PW91 run on α-quartz-type CO2 finished: E − E(P6422) = -159.1 meV/atom
r2SCAN run on trigonal TiO2 (P3221) (remark: doubtful: it includes the strain energy of another functional's geometry) finished: E − E(P6422) = -0.01 meV/atom
PET-OMat-S (machine-learned potential) run on WSi2 (Fm-3m) finished: E − E(P6422) = 787.9 meV/atom